First-principles data

## Pb₂PaO₄Cl [P4/mmm, tetragonal]
r²SCAN, of the electrons alone, at long wavelengths results
refractive index: 2.360
birefringence: 0.001

## Cu₃GaSe₄ [P-4m2, tetragonal]
PBEsol results
net moment: 0.00 μB per atom